## Ca2MgAu7 in P-4m2
DFT-r2SCAN results
electrons per atom (filled shells, Au 5d): 9.8
band centre from the Fermi level (filled shells, Au 5d): -4.55 eV

## Ba3Mo2O2(PO4)4 in P-1
r²SCAN+U results
electrons per atom (filled shells, O 2p): 5.0
band centre from the valence band top (filled shells, O 2p): -3.59 eV